DFT results

With ensemble Monte Carlo (on r²SCAN's valleys corrected by HSE06), we obtain for SrP3 (C2/m) an electron drift velocity at 100 kV/cm and 600 K of 0.58 10⁷ cm/s.

With ensemble Monte Carlo (on r²SCAN's valleys corrected by HSE06), we obtain for In2AlP3 (I-4m2) an electron drift velocity at 100 kV/cm and 600 K of 0.73 10⁷ cm/s.

With ensemble Monte Carlo (on r²SCAN's valleys corrected by HSE06), we obtain for AlGaP2 (P-4m2) an electron drift velocity at 100 kV/cm and 600 K of 0.68 10⁷ cm/s.

Calculations on Zn3NaRbO4 (Cm) with ensemble Monte Carlo (on r²SCAN's valleys corrected by HSE06) yield an electron drift velocity at 100 kV/cm and 600 K of 0.48 10⁷ cm/s.